Calculated properties

At the first-order quasi-harmonic phonons in HSE06 (with r2SCAN's k-mesh correction) level, Sn$_2$Ca$_3$O$_7$ (Cmc2$_1$, No. 36) shows a volume at 300 K with vibrations by HSE06 of 13.15 Å³ per atom and a share of the positive part of the expansion at 300 K that modes with a negative Grüneisen parameter cancel, by HSE06 of 0.00 %.